Calculated properties

AlVAsO6 (P42nm, no. 102) / r2SCAN+U / mean Bader basin volume (Al) 3.2 Å³ / mean Bader basin volume (V) 6.7 Å³ / mean Bader basin volume (As) 5.8 Å³ / mean Bader basin volume (O) 11.2 Å³
Ti4FeCo5 (P4/mmm) / r²SCAN / mean Bader basin volume (Ti) 9.8 Å³ / mean Bader basin volume (Fe) 11.8 Å³ / mean Bader basin volume (Co) 15.8 Å³
MgMnAlS4 (Imma, no. 74) / r²SCAN / mean Bader basin volume (Mg) 6.3 Å³ / mean Bader basin volume (Mn) 10.2 Å³ / mean Bader basin volume (Al) 4.7 Å³ / mean Bader basin volume (S) 28.2 Å³
Zr2TiNi2Pd2As4 (Pm, no. 6) / r²SCAN / mean Bader basin volume (Zr) 13.8 Å³ / mean Bader basin volume (Ti) 10.7 Å³ / mean Bader basin volume (Ni) 12.7 Å³ / mean Bader basin volume (Pd) 18.5 Å³ / mean Bader basin volume (As) 20.9 Å³
MgIrPdGa (Pmmm, no. 47) / r²SCAN / mean Bader basin volume (Mg) 4.8 Å³ / mean Bader basin volume (Ir) 22.2 Å³ / mean Bader basin volume (Pd) 18.9 Å³ / mean Bader basin volume (Ga) 11.7 Å³
TiPtAuAl (F-43m) / r²SCAN / mean Bader basin volume (Ti) 9.5 Å³ / mean Bader basin volume (Pt) 24.3 Å³ / mean Bader basin volume (Au) 22.5 Å³ / mean Bader basin volume (Al) 7.0 Å³
HgVSbCl6 (P312, no. 149) / r2SCAN+U+rVV10 / mean Bader basin volume (Hg) 45.1 Å³ / mean Bader basin volume (V) 9.4 Å³ / mean Bader basin volume (Sb) 18.4 Å³ / mean Bader basin volume (Cl) 30.5 Å³
RbCuInF6 (Imma, no. 74) / r2SCAN+U / mean Bader basin volume (Rb) 28.9 Å³ / mean Bader basin volume (Cu) 8.7 Å³ / mean Bader basin volume (In) 11.2 Å³ / mean Bader basin volume (F) 15.6 Å³
Rb4PbGe3Br12 (Im-3m, no. 229) / r2SCAN+rVV10 / mean Bader basin volume (Rb) 32.9 Å³ / mean Bader basin volume (Pb) 22.7 Å³ / mean Bader basin volume (Ge) 16.7 Å³ / mean Bader basin volume (Br) 40.2 Å³
Mg14NiFeO16 (Pmmm) / r2SCAN+U / mean Bader basin volume (Mg) 4.5 Å³ / mean Bader basin volume (Ni) 8.6 Å³ / mean Bader basin volume (Fe) 8.9 Å³ / mean Bader basin volume (O) 13.7 Å³
GeTa(PO4)3 (R3c, no. 161) / r²SCAN / mean Bader basin volume (Ge) 5.7 Å³ / mean Bader basin volume (Ta) 8.8 Å³ / mean Bader basin volume (P) 2.7 Å³ / mean Bader basin volume (O) 15.9 Å³
Ba2PdAg3Sn4 (P-4m2, no. 115) / r²SCAN / mean Bader basin volume (Ba) 27.7 Å³ / mean Bader basin volume (Pd) 24.4 Å³ / mean Bader basin volume (Ag) 24.4 Å³ / mean Bader basin volume (Sn) 27.6 Å³
AgV2Br6 (P-31m, no. 162) / r2SCAN+U+rVV10 / mean Bader basin volume (Ag) 20.0 Å³ / mean Bader basin volume (V) 11.1 Å³ / mean Bader basin volume (Br) 31.6 Å³
Nd3Pt4 (R-3, no. 148) / r²SCAN / mean Bader basin volume (Nd) 18.2 Å³ / mean Bader basin volume (Pt) 25.4 Å³
TmPt2Sn (P63/mmc, no. 194) / r²SCAN / mean Bader basin volume (Tm) 14.4 Å³ / mean Bader basin volume (Pt) 22.8 Å³ / mean Bader basin volume (Sn) 18.6 Å³
Rh4Pt3 (Imm2) / r²SCAN / mean Bader basin volume (Rh) 13.6 Å³ / mean Bader basin volume (Pt) 15.5 Å³
TiNbPd (P4/nmm, no. 129) / r²SCAN / mean Bader basin volume (Ti) 10.9 Å³ / mean Bader basin volume (Nb) 19.0 Å³ / mean Bader basin volume (Pd) 19.3 Å³
Rh2PdIn4 (I4/mmm, no. 139) / r²SCAN / mean Bader basin volume (Rh) 19.5 Å³ / mean Bader basin volume (Pd) 19.2 Å³ / mean Bader basin volume (In) 18.3 Å³
La8Ga2Bi (C2/m) / r²SCAN / mean Bader basin volume (La) 30.0 Å³ / mean Bader basin volume (Ga) 31.2 Å³ / mean Bader basin volume (Bi) 44.6 Å³
NbNi8RhAl2 (P4/mmm) / r²SCAN / mean Bader basin volume (Nb) 11.7 Å³ / mean Bader basin volume (Ni) 12.7 Å³ / mean Bader basin volume (Rh) 15.3 Å³ / mean Bader basin volume (Al) 5.3 Å³
barium vanadium trisulfide (Cmc21, no. 36) / r²SCAN / mean Bader basin volume (Ba) 26.7 Å³ / mean Bader basin volume (V) 9.2 Å³ / mean Bader basin volume (S) 26.9 Å³
Sc3MgN (Cm, no. 8) / r²SCAN / mean Bader basin volume (Sc) 17.9 Å³
CaScIn (Pnma, no. 62) / r²SCAN / mean Bader basin volume (Ca) 16.4 Å³ / mean Bader basin volume (Sc) 16.2 Å³ / mean Bader basin volume (In) 51.6 Å³
ZnBe2Te3 (Cc, no. 9) / r²SCAN / mean Bader basin volume (Zn) 16.5 Å³ / mean Bader basin volume (Be) 3.1 Å³ / mean Bader basin volume (Te) 41.4 Å³
Hf(O2)(SO4) (Pnma, no. 62) / r²SCAN / mean Bader basin volume (Hf) 9.5 Å³ / mean Bader basin volume (S) 3.3 Å³ / mean Bader basin volume (O) 14.8 Å³
CrNb2S6 (C2/m, no. 12) / r2SCAN+rVV10 / mean Bader basin volume (Cr) 9.3 Å³ / mean Bader basin volume (Nb) 11.9 Å³ / mean Bader basin volume (S) 24.2 Å³
Dy4NiGa12 (Im-3m) / r²SCAN / mean Bader basin volume (Dy) 16.5 Å³ / mean Bader basin volume (Ni) 15.1 Å³ / mean Bader basin volume (Ga) 18.8 Å³
SrMnAuP (P4/nmm, no. 129) / r²SCAN / mean Bader basin volume (Sr) 19.0 Å³ / mean Bader basin volume (Mn) 12.6 Å³ / mean Bader basin volume (Au) 27.2 Å³ / mean Bader basin volume (P) 27.8 Å³
Cs4ThO4 (C2/m, no. 12) / r2SCAN+rVV10 / mean Bader basin volume (Cs) 34.6 Å³ / mean Bader basin volume (Th) 19.1 Å³ / mean Bader basin volume (O) 16.6 Å³
GaRhO3 (R-3) / r²SCAN / mean Bader basin volume (Ga) 7.4 Å³ / mean Bader basin volume (Rh) 11.6 Å³ / mean Bader basin volume (O) 10.6 Å³
LaRhPd4 (Cmmm, no. 65) / r²SCAN / mean Bader basin volume (La) 20.7 Å³ / mean Bader basin volume (Rh) 18.1 Å³ / mean Bader basin volume (Pd) 17.6 Å³
Cs4Au2Cl (Fdd2, no. 43) / r²SCAN / mean Bader basin volume (Cs) 48.4 Å³ / mean Bader basin volume (Au) 55.1 Å³ / mean Bader basin volume (Cl) 41.1 Å³